Computed values

r2SCAN meta-GGA run on near-interface oxygen vacancy in a-Al₂O₃/a-SiO₂, layer: amorphous SiO₂, distance from interface 2: 0.1 Å, bonded atoms: 1 Al + 1 Si (remark: one site in one model; a metastable level in HSE06; includes a wider rearrangement of the stack; not converged with the cell's size; the same calculation in HSE06 missed its lab check) finished: defect level (+1/0) above EV of a-Al₂O₃ = 0.69 eV